1. Ti5MoIr6 [Pm], +1.5% biaxial strain in the (010) plane, other dimensions held: PET-OMAD-S (machine-learned potential) elastic strain energy 9.922 meV/atom, mean in-plane stress (negative in compression) 6.976 GPa
2. ZnGeN2 [R3m, #160], under uniaxial strain of +2% in the [0001] direction, other dimensions fixed: PET-OMAD-S+D3(BJ) (machine-learned potential) elastic strain energy 4.272 meV/atom, σ_uniaxial (tensile > 0) 6.054 GPa
3. ZrPtSi [Pnma, #62], ε_biax = -1.5% in the (001) plane: MACE-MPA-0 (machine-learned potential) elastic strain energy 8.082 meV/atom, mean in-plane stress (negative in compression) -5.344 GPa
4. wurtzite GaN [P63mc], +1% uniaxial strain along [0001]: GFN1-xTB (tight binding) elastic strain energy 0.715 meV/atom, σ_uniaxial (tensile > 0) 1.774 GPa
5. cubic CsO4Cl [F-43m, #216], ε_biax = +3.6% in the (111) plane: SevenNet-l3i5 (machine-learned potential) elastic strain energy 2.447 meV/atom, mean in-plane stress (negative in compression) 0.480 GPa
6. alpha-quartz SiO2 [P3_121, #152], ε_biax = -1% in the (0001) plane: GGA-PBEsol elastic strain energy 0.984 meV/atom, mean in-plane stress (negative in compression) -0.832 GPa
7. LiAgNb2O6 [R3, #146], ε_biax = +3.6% in the (0001) plane: GGA-PBE elastic strain energy 25.75 meV/atom, mean in-plane stress (negative in compression) 8.939 GPa
8. Sr3HfTi2O9 [Cmmm, #65], ε_biax = -1% in the (001) plane: MACE-MPA-0 (machine-learned potential) elastic strain energy 2.959 meV/atom, mean in-plane stress (negative in compression) -3.762 GPa
9. ordered In0.5Ga1.5O3 [Cm, #8], uniaxially strained by -2% along [100]: vdW-DF2 elastic strain energy 1.875 meV/atom, σ_uniaxial (tensile > 0) -2.178 GPa
10. Yb2SO [P4/mmm, #123], ε_biax = -1% in the (001) plane: MACE-MPA-0+D3(BJ) (machine-learned potential) elastic strain energy 3.062 meV/atom, mean in-plane stress (negative in compression) -2.861 GPa
11. ZrS3 [P2_1/m, #11], ε_biax = +1% in the (001) plane: r²SCAN+D3(BJ) elastic strain energy 1.900 meV/atom, mean in-plane stress (negative in compression) 1.433 GPa
12. ordered Sc0.75Al0.25N [R-3m, #166], uniaxially strained by -1.5% along [11-20]: DFT-LDA elastic strain energy 2.946 meV/atom, σ_uniaxial (tensile > 0) -6.263 GPa
13. HfSnS4 [Imma, #74], ε_biax = -2.25% in the (010) plane: MACE-MPA-0 (machine-learned potential) elastic strain energy 7.101 meV/atom, mean in-plane stress (negative in compression) -2.162 GPa
14. CoNiB2 [P2_1/m, #11], under uniaxial strain of -2.4% in the [001] direction, other dimensions fixed: PET-OMAD-S (machine-learned potential) elastic strain energy 6.495 meV/atom, σ_uniaxial (tensile > 0) -11.75 GPa
15. Pt3Pd [Cmmm, #65], uniaxially strained by +0.5% along [100]: EAM (force field) elastic strain energy 0.217 meV/atom, σ_uniaxial (tensile > 0) 0.903 GPa
16. t-Se, ε_biax = -2.4% in the (0001) plane: optB88-vdW elastic strain energy 3.420 meV/atom, mean in-plane stress (negative in compression) -0.884 GPa